DFT results

DFT (PBEsol) run on Re₅Ag₃ (Cmm2, no. 35) finished: near-Fermi-level density of states (DOS, window half-width ≈ 0.2 eV) = 0.759 states/eV per atom
rev-vdW-DF2 run on Hf3Nb3Pt2 (Pmm2), -3% uniaxial strain along [010] finished: near-Fermi-level density of states (DOS, window half-width ≈ 0.2 eV) = 0.643 states/eV per atom
PBEsol+SOC run on SmAuO₂ (R-3m, no. 166) finished: near-Fermi-level density of states (DOS, window half-width ≈ 0.2 eV) = 1.276 states/eV per atom, highest spin moment of any atom = 4.999 μ_B, maximum absolute local orbital moment = 1.737 μ_B
WC run on Hf₄GaGeB₂ (P-6m2, no. 187) finished: near-Fermi-level density of states (DOS, window half-width ≈ 0.2 eV) = 0.511 states/eV per atom
OFR2 run on CoCu₈ (I4/mmm, no. 139) finished: near-Fermi-level density of states (DOS, window half-width ≈ 0.2 eV) = 0.403 states/eV per atom, spin polarisation of the electronic states near the Fermi level = -24.21 %, highest spin moment of any atom = 1.559 μ_B
r2SCAN meta-GGA run on Mn₂Co₂Pd₂GaAl (P-4m2, no. 115) finished: near-Fermi-level density of states (DOS, window half-width ≈ 0.2 eV) = 0.251 states/eV per atom, spin polarisation of the electronic states near the Fermi level = 43.24 %, highest spin moment of any atom = 3.757 μ_B
PBEsol+SOC run on Sc₃CoPt₂ (P4/mmm, no. 123) finished: near-Fermi-level density of states (DOS, window half-width ≈ 0.2 eV) = 0.598 states/eV per atom, highest spin moment of any atom = 0.582 μ_B, maximum absolute local orbital moment = 0.039 μ_B
DFT (PBEsol) run on Ti5WRu4 (P4/mmm), on the lattice of V5WRu4 finished: near-Fermi-level density of states (DOS, window half-width ≈ 0.2 eV) = 0.498 states/eV per atom, shear modulus (VRH average) = 127.5 GPa, Young's modulus (Voigt–Reuss–Hill average) = 336.3 GPa, elastic stiffness c11 = 507.6 GPa, elastic stiffness c12 = 228.2 GPa, elastic stiffness c13 = 198.9 GPa
DFT-LDA run on CoPtPdSi₃ (P4mm, no. 99), at a pressure of 20 GPa finished: near-Fermi-level density of states (DOS, window half-width ≈ 0.2 eV) = 0.469 states/eV per atom
r2SCAN meta-GGA run on CaTcF₆ (P312, no. 149) (remark: doubtful: the average over energy may be far from the value at the Fermi level itself, and can even change the other way) finished: near-Fermi-level density of states (DOS, window half-width ≈ 0.2 eV) = 2.021 states/eV per atom
DFT-LDA run on HfTa₂Fe₃ (P4/mmm, no. 123) finished: near-Fermi-level density of states (DOS, window half-width ≈ 0.2 eV) = 0.829 states/eV per atom, spin polarisation of the electronic states near the Fermi level = 65.19 %, highest spin moment of any atom = 0.856 μ_B
r2SCAN meta-GGA run on TaRuCoNi (Pmmm, no. 47) finished: near-Fermi-level density of states (DOS, window half-width ≈ 0.2 eV) = 0.505 states/eV per atom, Fermi velocity averaged over the Fermi surface = 4.365 10⁵ m/s, spin polarisation of the electronic states near the Fermi level = -45.03 %, highest spin moment of any atom = 1.480 μ_B
DFT-LDA run on MnFeCoNi (I-4m2), at 3 GPa finished: near-Fermi-level density of states (DOS, window half-width ≈ 0.2 eV) = 1.315 states/eV per atom, Fermi velocity averaged over the Fermi surface = 2.336 10⁵ m/s, spin polarisation of the electronic states near the Fermi level = 17.37 %, highest spin moment of any atom = 1.613 μ_B, magnetocrystalline anisotropy energy (MAE, easy axis positive) = 0.024 meV per atom, E_MCA/V (easy axis positive) = 0.388 MJ/m³
vdW-DF2 run on Co₂SSe (I-42d, no. 122) finished: near-Fermi-level density of states (DOS, window half-width ≈ 0.2 eV) = 1.269 states/eV per atom, elastic stiffness c11 = 102.7 GPa, elastic stiffness c12 = 78.53 GPa, elastic stiffness c13 = 81.43 GPa, elastic stiffness c33 = 107.5 GPa, elastic stiffness c44 = 17.36 GPa
DFT (PBEsol) run on RbKInSb (P-6m2, no. 187) finished: near-Fermi-level density of states (DOS, window half-width ≈ 0.2 eV) = 0.525 states/eV per atom
r2SCAN meta-GGA run on CdCu₂ZnO₄ (Cmmm, no. 65) finished: near-Fermi-level density of states (DOS, window half-width ≈ 0.2 eV) = 0.411 states/eV per atom